Calculated properties

crystal & space group & case & measured & functional & electronic band gap from the PBE functional revised for solids (PBEsol) [eV] \\
\hline
Ge$_2$SiO$_6$ & P4$_2$/mnm & compare: mixture & - & PBEsol & 2.52 \\
Li3Sb & Fm-3m & compare: structure & band gap 1.25 eV (β) & PBEsol & 0.71 \\